crystal	symmetry	system	functional	remark	result
lanthanum stannate pyrochlore	-	Y dopant on a La site, 1 in 8	HSE	-	substitutional energy -0.20 eV
Sn3GeSi6	R3m	In substituting for Sn (site 2 of 3), 1 in 12	GGA-PBEsol	-	calculated electronic gap between occupied and empty levels 0.000 eV
(110)-oriented AlCo4Ti5 surface	P4/mmm, No. 123	4.1 Å film	r²SCAN	doubtful	E_vac − EF 4.15 eV
Co2Fe	C2/m, No. 12	-	HISS	-	N(E) within ~0.2 eV of EF 0.288 states/eV per atom; near-EF spin polarization -23.64 %; highest spin magnetic moment among all atomic sites 3.201 μB
HLiO7SrTa2	Ama2, No. 40	Ru dopant on a Ta site (6-fold site), 25% Ru	HISS	-	calculated electronic gap between occupied and empty levels 2.039 eV; net magnetic moment of the simulation cell (spin only) 3 μB
RhCoZnGa	F-43m	neutral Ga-on-Rh antisite, 32-atom cell	HSE	-	N(E) within ~0.4 eV of EF 0.197 states/eV per atom
FePt2Ga	I4/mmm	-	GGA-PBEsol	-	lattice parameter along the a axis 3.899 Å; lattice constant c 7.337 Å
La3Rh8Sr	R3m, No. 160	neutral La-site vacancy (next to 4 La and 12 Rh), 36-atom cell, from the pure elements	SevenNet-0 (machine-learned potential)	-	ΔEf 2.31 eV